DFT results

triclinic C16H28N2O5S in P1, No. 1; r²SCAN+rVV10; electric field gradient (EFG) V_zz at sulfur nuclei -19.8 ×10²¹ V/m²; asymmetry parameter of the electric field gradient at S 0.45; S NQCC (absolute value) 33.3 MHz; highest-frequency S NQR line 17.2 MHz